Ba2Cu4Zn3Ga in P-4m2 by mBEEF → density of states within about 0.2 eV of the Fermi level 0.435 states/eV per atom
La2Ru2SnSi in P4mm by HSE12s+SOC → theoretical band gap 0.00 eV
NpCuPO in P4/nmm, +2.4% uniaxial strain along [001] by PBEsol → density of states within about 0.2 eV of the Fermi level 1.349 states/eV per atom, spin polarisation near the Fermi level 94.65 %, largest spin moment on one atom 2.691 μB, energy relative to the unstrained cell 3.383 meV/atom, uniaxial stress, positive in tension 3.396 GPa
Cu<sub>3</sub>PTe<sub>4</sub> in P-43m, cubic by r2SCAN → density of states within about 0.2 eV of the Fermi level 0.352 states/eV per atom